Computed values

## Ag2YMg in P63/mmc, no. 194
r²SCAN results
formation enthalpy: -0.3 eV per atom